Task: estimate the DFT (LDA) result for HfTiPt₃ (Cmcm) (remark: doubtful: it includes the strain energy of another functional's geometry).
Answer: energy of mixing from Hf2Pt3 and Ti2Pt3 in the I4/mmm structure 5.107 meV/atom